[Hartree-Fock+SOC] BeCd₃TeSe₃ (space group R3m): GH = 22.99 GPa, Hill-averaged Young's modulus = 59.70 GPa, largest normal-mode wavenumber at the simulation cell's Brillouin-zone center = 370.7 cm^-1, enthalpy of mixing ΔH_mix from the P4̄3m end members BeCd₃Se₄ and BeCd₃Te₄ = 16.48 meV atom⁻¹, νH = 0.298, isotropic aggregate VP = 3.973 km s⁻¹
[PET-MAD-S 1.6 (machine-learned potential)] WMoN2 (space group P3m1): GH = 65.16 GPa, Hill-averaged Young's modulus = 179.4 GPa, c11 = 312.0 GPa, c12 = 124.6 GPa, c13 = 258.8 GPa, c33 = 544.0 GPa
[PET-OMAD-S+D3(BJ) (machine-learned potential)] Ca₅As₅P₃ (space group Cm): GH = 38.27 GPa, Hill-averaged Young's modulus = 93.50 GPa, largest normal-mode wavenumber at the simulation cell's Brillouin-zone center = 463.3 cm^-1, enthalpy of mixing ΔH_mix from the C2/m end members Ca₅P₈ and Ca₅As₈ = -13.29 meV atom⁻¹, νH = 0.222, isotropic aggregate VP = 5.290 km s⁻¹
[PET-MAD-S 1.6 (machine-learned potential)] La₃CuAl₃Ge₂ (space group P6̄2m): GH = 25.97 GPa, Hill-averaged Young's modulus = 68.96 GPa, c11 = 76.39 GPa, c12 = 52.78 GPa, c13 = 58.26 GPa, c33 = 133.7 GPa
[PET-OMat-S (machine-learned potential)] Hf₂TaWC₄ (space group Cmmm): GH = 191.0 GPa, Hill-averaged Young's modulus = 467.0 GPa, νH = 0.223, isotropic aggregate VP = 6.224 km s⁻¹, vt (polycrystal) = 3.718 km s⁻¹, Debye temperature from elastic constants = 541.7 K
[HSE06+D3(BJ)] La₃H₂FCl₆ (space group Cm): GH = 20.15 GPa, Hill-averaged Young's modulus = 50.52 GPa, largest normal-mode wavenumber at the simulation cell's Brillouin-zone center = 1148 cm^-1, enthalpy of mixing ΔH_mix from the R3m end members LaHCl₂ and LaFCl₂ = 2.304 meV atom⁻¹, νH = 0.254
[DFT-PBEsol] NbAl7 (space group P2/m): GH = 49.34 GPa, Hill-averaged Young's modulus = 127.5 GPa, νH = 0.293, isotropic aggregate VP = 6.831 km s⁻¹, vt (polycrystal) = 3.699 km s⁻¹, Debye temperature from elastic constants = 485.5 K
[PET-OMAD-S (machine-learned potential)] NbZn₂Al (space group P4/mmm): GH = 81.88 GPa, Hill-averaged Young's modulus = 201.3 GPa, c11 = 223.6 GPa, c12 = 72.54 GPa, c13 = 77.88 GPa, c33 = 211.1 GPa